Simulation summary

compound, space group, method, result, observed
Ir3ThB2, No. 191, DFT-r2SCAN, E_f -0.75 eV per atom, -
MnS3O9, No. 9, r²SCAN+U, average volume per atom 14.7 Å3/atom, -
disilver sulfide, No. 63, DFT-r2SCAN, Pugh ratio (K/G) 3.77; compressional wave velocity 2.66 km/s; shear sound velocity 1.18 km/s; Debye-averaged speed of sound 1.33 km/s; θ_D 145 K; glass limit of κ_lat 0.37 W/(m K), "Ag2S (α, monoclinic, P21/c): Debye temperature = 70 K"
Pd4Pt2B, Fddd, DFT-r2SCAN, density of electronic states at ε_F 0.76 per eV per atom, -
GaAu3Th2, No. 25, DFT-r2SCAN, worst-axis resistivity scaling figure of merit ρ_0 × λ 29.0 ×10⁻¹⁶ Ω m²; transport spin polarisation -9 %, -
PbTl4I6, No. 55, r²SCAN+rVV10, conduction-band effective mass along c 0.30 m0; electron effective mass along a 0.35 m0; m_e* along b 0.54 m0, -
CoPO4, Pna21, r²SCAN+U, band gap pressure coefficient 99.4 meV/GPa; calculated volumetric deformation potential of the energy gap -0.47 eV; calculated a_V (lowest direct gap) -0.47 eV; volume scaling exponent of the magnetic moment -0.01; hydrostatic bulk modulus 4.8 GPa, -
GeSb2Se4, No. 160, DFT-HSE06, calculated E_g 0.32 eV, -
C8H28Cl8N4O2Sn, No. 2, r²SCAN+rVV10 shifted to the HSE06 gap, real part of the refractive index at 589 nm with the electric field 18° off the a axis 1.71; n(589 nm) at 32° from the b axis 1.72; principal index of refraction at λ = 589 nm with vibration direction 29° from c 1.73, -
Y5CS5, No. 12, DFT-r2SCAN, interband ε_2 at 3 eV 2.2; interband ε_2 at 5 eV 6.1, -
Sc2Rh2Ga3Ge, Cm, DFT-r2SCAN, K_0 130 GPa, -
TiAgRbTe3, No. 11, r²SCAN+rVV10, energy above the convex hull 23 meV per atom; energy of cohesion 3.54 eV per atom; mass per unit volume 5.72 g/cc; formation enthalpy with spin-orbit coupling -0.796 eV per atom, -
V5ScSi5, No. 12, DFT-r2SCAN, Sc 3d projected DOS at the Fermi level (states/eV per Sc atom) 0.32; V 3d projected DOS at the Fermi level (states/eV per V atom) 0.99; Si 3p projected DOS at the Fermi level (states/eV per Si atom) 0.053, -
K2Bi2O5, P1, DFT-r2SCAN, O 2p electron count per atom (filled states) 5.0; normalized first moment of the occupied O 2p projected density of states about the VBM -1.65 eV, -
NiICl, No. 12, r²SCAN+U+rVV10, shortest Ni–Cl distance 2.39 Å; shortest Ni–I distance 2.72 Å, -
VCaSi2O7, No. 5, r²SCAN+U, m*_h (22° off [101]) 4.9 m0; hole mass along the b-axis 11 m0; m*_h (∥ [10−1]) 34 m0, -
potassium selenocyanate, No. 14, r²SCAN+rVV10, n-type DOS effective mass 0.84 m0; effective density of states for electrons at T = 300 K 1.9e+19 cm^-3; spacing of the two lowest CBs 0.07 eV; hole effective mass m_h* 3.3 m0; hole DOS mass m_dh 4.6 m0; effective density of states in the valence band at 300 K 2.5e+20 cm^-3, -
YCu4ZnGa2, R-3m, DFT-r2SCAN, G 36.8 GPa; elastic modulus 98.9 GPa; transverse contraction ratio 0.34; mass per unit volume 7.48 g/cc; hydrostatic bulk modulus 103 GPa; universal anisotropy factor A_U 2.1, -
Ga2MnTi, No. 123, DFT-r2SCAN, magnetization M 0.83 μ_B/atom, -
Rh2GaO6, No. 136, DFT-r2SCAN, density of electronic states at ε_F 0.23 per eV per atom, -
La4SiPTe2, No. 10, r²SCAN+rVV10, wavelength at the reflectance minimum 630 nm; minimum reflectance of the dip 26 %, -
SnLa2SrC, No. 123, DFT-r2SCAN, La quadrupolar coupling constant C_Q (absolute value) 175 MHz; highest La NQR frequency 37.5 MHz; V_zz(Sn) 4.13 ×10²¹ V/m²; η_Q(Sn) 0.00; V_zz(C) 0.56 ×10²¹ V/m²; η_Q(C) 0.00, -
Ba4BiPBr2, P2/m, r²SCAN+rVV10, calculated E_g^dir 0.88 eV; calculated SOC-corrected band gap 0.60 eV, -
InPt3Sc4, No. 123, DFT-r2SCAN, mean atoms-in-molecules (AIM) basin volume for Sc 10.7 Å^3; mean atoms-in-molecules (AIM) basin volume for Pt 27.5 Å^3; mean atoms-in-molecules (AIM) basin volume for In 24.7 Å^3, -